DFT results

| formula | system | theory | remark | result |
|---|---|---|---|---|
| amorphous In-Ga-Zn oxide (In:Ga:Zn = 1:3:6) | O atom (bonded to 1 Ga and 3 Zn; to 1 Ga and 2 Zn without the defect; 3.78 Å from the defect) at an O vacancy holding one H (charge -1; as H on metal; the missing O was bonded to 2 Ga and 1 Zn; nearest metals Ga at 1.8 Å, Zn at 2.0 Å, Ga at 2.4 Å, Zn at 2.5 Å and Zn at 3.1 Å) | LAK on r2SCAN geometries | such values missed their lab check; a learned potential made the glass; it may ionize in a larger cell; metals trap two of the electrons, and in HSE06 such forms are almost never as stable as charge +1; the sign means little, as η is near 1 | C_Q (e²qQ/h) of ¹⁷O 2.41 MHz |
| amorphous multicomponent oxide with In, Ga and Zn cations in a mole ratio of 1:3:2 | O atom (bonded to 1 In and 2 Ga at 1.80 to 2.08 Å), defect-free, quenched sample 4 | DFT-r2SCAN | such values missed their lab check; a learned potential made the glass | C_Q (e²qQ/h) of ¹⁷O 5.00 MHz; electric field gradient asymmetry parameter 0.34 |
| amorphous multicomponent oxide with In, Ga and Zn cations in a mole ratio of 1:2:1 | O atom (bonded to 2 Ga and 1 Zn; 3.27 Å from the defect) at interstitial H (charge -1; as H on metal; nearest metals Zn at 1.6 Å, In at 2.2 Å, Ga at 2.2 Å, Ga at 3.3 Å and Zn at 3.6 Å) | DFT-r2SCAN | such values missed their lab check; a learned potential made the glass; usually not the lowest form at this charge; includes a lasting rearrangement of the glass | C_Q (e²qQ/h) of ¹⁷O 4.00 MHz; electric field gradient asymmetry parameter 0.20 |
| a-InGaZnO₄ | O atom (bonded to 1 In, 1 Ga and 1 Zn at 1.80 to 2.10 Å), defect-free, quenched sample 8 | HSE06 on r2SCAN geometries | such values missed their lab check; a learned potential made the glass | C_Q (e²qQ/h) of ¹⁷O 5.70 MHz |
| a-In-Zn-O (cation ratio In:Zn = 1:3) | O atom (bonded to 1 In and 3 Zn; 2.71 Å from the defect) at an O vacancy holding two H (charge 0; as two H on metals; the missing O was bonded to 2 In and 2 Zn; nearest metals Zn at 1.9 Å, Zn at 2.3 Å, In at 2.4 Å, In at 2.6 Å and Zn at 2.7 Å) | HSE06 on r2SCAN geometries | such values missed their lab check; a learned potential made the glass; includes a lasting rearrangement of the glass | C_Q (e²qQ/h) of ¹⁷O 2.05 MHz |
| amorphous multicomponent oxide with In, Ga and Zn cations in a mole ratio of 4:1:1 | O atom (bonded to 3 In and 1 Zn; 2.99 Å from the defect) at interstitial H (charge -1; as H on metal; nearest metals In at 1.9 Å, In at 2.1 Å, In at 2.9 Å, In at 3.0 Å and Zn at 3.4 Å) | HSE06 on r2SCAN geometries | such values missed their lab check; a learned potential made the glass; usually not the lowest form at this charge | C_Q (e²qQ/h) of ¹⁷O 2.67 MHz |
| a-In-Ga-O (cation ratio In:Ga = 3:1) | O atom (bonded to 4 In; 2.76 Å from the defect) at an O vacancy (charge +2; the missing O was bonded to 3 In; nearest metals In at 2.2 Å, In at 2.3 Å, In at 2.3 Å, In at 3.6 Å and In at 3.6 Å) | HSE06 on r2SCAN geometries | such values missed their lab check; a learned potential made the glass | C_Q (e²qQ/h) of ¹⁷O 3.84 MHz |
| amorphous In-Ga oxide (In:Ga = 2:1) | O atom (bonded to 3 In; 3.00 Å from the defect) at an O vacancy (charge +2; the missing O was bonded to 2 In and 1 Ga; nearest metals Ga at 1.8 Å, In at 2.5 Å, In at 2.6 Å, In at 2.9 Å and In at 3.4 Å) | LAK on r2SCAN geometries | such values missed their lab check; a learned potential made the glass; includes a lasting rearrangement of the glass | C_Q (e²qQ/h) of ¹⁷O 3.57 MHz |
| amorphous In-Ga-Zn oxide (In:Ga:Zn = 4:2:3) | O atom (bonded to 1 In and 2 Zn; 3.48 Å from the defect) at an O vacancy holding two H (charge 0; as two H on metals; the missing O was bonded to 2 In and 2 Ga; nearest metals Ga at 1.7 Å, Ga at 2.2 Å, In at 2.4 Å, In at 2.4 Å and Zn at 3.6 Å) | DFT-r2SCAN | such values missed their lab check; a learned potential made the glass | C_Q (e²qQ/h) of ¹⁷O 4.88 MHz; electric field gradient asymmetry parameter 0.20 |
| amorphous In-Ga-Zn oxide (In:Ga:Zn = 5:1:3) | O atom (bonded to 3 In; 3.67 Å from the defect) at interstitial H (charge -1; as H on metal; nearest metals Zn at 1.7 Å, In at 1.9 Å, In at 2.9 Å, Zn at 3.1 Å and In at 3.5 Å) | HSE06 on r2SCAN geometries | such values missed their lab check; a learned potential made the glass; usually not the lowest form at this charge; includes a lasting rearrangement of the glass | C_Q (e²qQ/h) of ¹⁷O 4.82 MHz |
| amorphous In-Ga-Zn oxide (In:Ga:Zn = 1:1:2) | O atom (bonded to 1 In, 1 Ga and 2 Zn; to 1 In, 1 Ga and 1 Zn without the defect; 3.74 Å from the defect) at an O vacancy holding two H (charge 0; as two H on metals; the missing O was bonded to 2 In and 2 Zn; nearest metals Zn at 2.1 Å, Zn at 2.2 Å, In at 2.2 Å, In at 2.5 Å and Zn at 3.5 Å) | HSE06 on r2SCAN geometries | such values missed their lab check; a learned potential made the glass; the sign means little, as η is near 1 | C_Q (e²qQ/h) of ¹⁷O 2.86 MHz |
| amorphous In-Ga-Zn oxide (In:Ga:Zn = 3:1:1) | O atom (bonded to 2 In and 1 Ga at 1.81 to 2.18 Å), defect-free, quenched sample 1 | r2SCAN with semicore states | such values missed their lab check; a learned potential made the glass | C_Q (e²qQ/h) of ¹⁷O 4.24 MHz |